Compound, Symmetry, Case, Theory, "r_min(Ir–P), charge state q = -1 [angstrom]", "Ir off-site displacement, q = -1 [angstrom]", "r_min(Ir–P), charge state q = -2 [angstrom]", "Ir off-site displacement, q = -2 [angstrom]"
cubic ordered In0.25Al0.75P, P-43m, "Ir substituting for In (IrIn), ordered phase of the alloy", HSE06, 2.34, 0.01, 2.32, 0.16